The reaction N-H* + HfCp2Cl2 → N-Hf(C5H5)2Cl* + HCl (HfCp2Cl2 = dichlorobis(cyclopentadienyl)hafnium) at a full inhibitor layer of acetylacetone (enol) (bound by Hacac + NH2* → C5H7O2* + NH3; 3.4 per nm²), less one molecule per cell, on amorphous Si3N4, surface groups: 4.3 NH2/nm² + 4.3 NH/nm² (A = 1.16 nm², P = 10 Pa) was studied in transition-state theory on rev-vdW-DF2//r²SCAN+rVV10 (remark: not checked against measurements; from a constrained structure, not a true saddle; its edge-sharing tetrahedra may be unusually reactive; one patch of a glass that a learned potential made; the products lie above the transition state; the slab has a lower form; with estimated vibrations), where its Arrhenius activation energy for reaction from the adsorbed state (250 °C) equals 2.74 eV, its log10(k/s⁻¹) from the adsorbed state at 250 °C equals -15.1 and its log10 γ (γ = reaction probability per collision) at 250 °C equals -25.0. Se on O's site in alpha-quartz SiO2 (P3221) (charge -1, spin 1/2, about C1 symmetry, nucleus: O with 2 Si at 1.61 to 1.62 Å, 4.97 Å from the atom with the most spin) was studied in hybrid DFT (HSE06) (remark: this charge is never the stable one), where its oxygen-17 hyperfine interaction tensor eigenvalue closest to zero equals -11.5 MHz, its ¹⁷O A-tensor eigenvalue of intermediate magnitude equals -11.6 MHz, its largest-magnitude principal value of the ¹⁷O hyperfine tensor equals -15.2 MHz and its core-polarisation term of the isotropic ¹⁷O HFCC equals 0.66 MHz. Within one-shot HSE06 on r²SCAN+rVV10 orbitals and geometries, a free-standing (110) film of 6 cation layers cut from tetragonal (P42/nmc) HfO2 (indexed on a 3.6 × 3.6 × 5.2 Å cell, at -3% biaxial strain, bare) (remark: this method missed its lab check; it may have no barrier to the lower form; only metastable; the k-mesh can miss a band edge) is found to have a depth of the bulk valence band maximum below the average of the two surface vacuum levels of 9.14 eV. Within HSE06 on r²SCAN geometries, an O atom (bonded to 1 In and 2 Ga; 2.69 Å from the defect) at an O vacancy holding one H (charge +1; as H on metal; the missing O was bonded to 2 In and 1 Zn; nearest metals Zn at 2.1 Å, In at 2.1 Å, In at 2.1 Å, Ga at 3.0 Å and Zn at 3.5 Å) in a-InGaZnO4 (cooling rate 3 K/ps) (remark: such values missed their lab check; a learned potential made the glass) is found to have a ¹⁷O NMR quadrupolar coupling parameter C_Q of 4.80 MHz. gaseous Fe(OAc)2 was studied in PBE0-D3(BJ), where its d(Fe-O), centre to ligand equals 2.051 Å, its intrinsic atomic orbital partial charge on the central iron equals 1.36 e and its Bader charge of the central Fe atom equals 1.44 e. Within LAK on r²SCAN geometries, an H atom (neighbours Zn at 1.72 Å (which has 4 O), In at 2.30 Å (6 O); nearest O at 2.40 and 2.52 Å) with the most spin in its sphere at interstitial H (charge 0; as H on metal; nearest metals Zn at 1.7 Å, In at 2.3 Å, Zn at 2.4 Å, Zn at 2.6 Å and In at 3.2 Å) in amorphous indium-zinc oxide (2:1 In:Zn) (remark: a learned potential made the glass; the structure isn't a minimum in HSE06; this form is never the stable one in HSE06) is found to have a s-channel spin population in the atom's projector augmented-wave sphere of 0.203 electrons. a single Cu adatom on the Ru(0001) surface alloy with 25 at.% Ag in the outermost layer was studied in transition-state theory on r²SCAN+rVV10 with PBEsol's prefactor (remark: not checked against measurements; the slab's magnetism may be an artefact; the added element's arrangement is assumed), where its per-path rate constant for hopping in the lowest-barrier direction at 25 °C equals 41000 s⁻¹, its per-path rate constant for hopping in the lowest-barrier direction at 100 °C equals 1.5e+06 s⁻¹, its per-path rate constant for hopping in the lowest-barrier direction at 250 °C equals 8.6e+07 s⁻¹ and its per-path rate constant for hopping in the lowest-barrier direction at 400 °C equals 8.2e+08 s⁻¹. Within rev-vdW-DF2//r²SCAN+rVV10, the etch step (*Si)2(*SiH)SiH + HCl(g) → (*Si)(*SiH)SiHCl + *SiH (HCl breaking the Si-Si back bond; biaxially strained by +2%) on Si(100)-(2×1):H with one H per dimer atom (cell area 1.23 nm²) (remark: not checked against measurements) is found to have a reactant adsorption energy (negative if bound) of -0.21 eV and a reaction energy from separated reactants to product of -0.28 eV.